First-principles data

r2SCAN+rVV10 run on Ba2SiTe2S2 [P21/m] finished: distance to the next valence band = 0.39 eV
r2SCAN meta-GGA run on PaYBa2O6 [C2/m] finished: distance to the next valence band = 0.01 eV
r2SCAN meta-GGA run on BaAl4Sb2O12 [I4/m] finished: distance to the next valence band = 0.26 eV
r2SCAN meta-GGA run on Na2Mo2O11Se2 [C2/c] finished: distance to the next valence band = 0.14 eV
r2SCAN+rVV10 run on BiCdCa2Sb [Cmc21] finished: distance to the next valence band = 0.13 eV
r2SCAN+rVV10 run on Hg3Cs2S4 [Ibam] finished: distance to the next valence band = 0.00 eV
r2SCAN meta-GGA run on InAcLi2S4 [I-42m] finished: distance to the next valence band = 0.55 eV
r2SCAN+rVV10 run on Na4SmTm3Te8 [R-3m] finished: distance to the next valence band = 0.00 eV
r2SCAN+rVV10 run on KAcTiS4 [P21/m] finished: distance to the next valence band = 0.03 eV
r2SCAN meta-GGA run on IrCoZr2Sb2 [Pm] finished: distance to the next valence band = 0.00 eV
r2SCAN+rVV10 run on HgAg2SiTe3Se [Cm] finished: distance to the next valence band = 0.16 eV
r2SCAN+rVV10 run on BePbK2Br6 [R3] finished: distance to the next valence band = 0.37 eV
r2SCAN meta-GGA run on Na5VO5 [Pbcm] finished: distance to the next valence band = 0.00 eV
r2SCAN meta-GGA run on ordered Ga0.5Al0.5N [Pmc21] finished: distance to the next valence band = 0.00 eV
r2SCAN+rVV10 run on GaSeBr7 [Pc] finished: distance to the next valence band = 0.00 eV
r2SCAN+rVV10 run on C26H10F8 [P-1] finished: distance to the next valence band = 0.14 eV
r2SCAN meta-GGA run on HgSc2S4 [Fd-3m] finished: distance to the next valence band = 0.00 eV
r2SCAN meta-GGA run on Sc2Ba3F12 [P4/mbm] finished: distance to the next valence band = 0.00 eV
r2SCAN+rVV10 run on BiCa2Sr2SbO [I4mm] finished: distance to the next valence band = 0.00 eV
r2SCAN meta-GGA run on perovskite lanthanum lutetium oxide finished: distance to the next valence band = 0.00 eV
r2SCAN+rVV10 run on Rh2Ba6AsI3 [C2/m] finished: distance to the next valence band = 0.25 eV
r2SCAN+rVV10 run on Hg3Rb2Cl8 [C2/m] finished: distance to the next valence band = 0.11 eV
r2SCAN+rVV10 run on Sr5P3F [P63/mcm] finished: distance to the next valence band = 0.97 eV
r2SCAN+rVV10 run on C12H10Br2CdN4S4 [P21212] finished: distance to the next valence band = 0.00 eV
r2SCAN+rVV10 run on BiCdBaF [P4/nmm] finished: distance to the next valence band = 0.00 eV
r2SCAN+rVV10 run on Zn(HF)2(AsF6)2 [P-1] finished: distance to the next valence band = 0.00 eV
r2SCAN+rVV10 run on beta-cesium monoantimonide finished: distance to the next valence band = 0.01 eV
r2SCAN meta-GGA run on Na2GeO3 (sodium metagermanate) [Cmc21] finished: distance to the next valence band = 0.00 eV
r2SCAN+rVV10 run on BaMg2Se3 [Immm] finished: distance to the next valence band = 0.25 eV
r2SCAN+rVV10 run on InTlP2S7 [C2] finished: distance to the next valence band = 0.16 eV
r2SCAN+rVV10 run on SbAsTe3 [C2/m] finished: distance to the next valence band = 0.37 eV
r2SCAN meta-GGA run on ZnGe2F6 [C2/c] finished: distance to the next valence band = 0.00 eV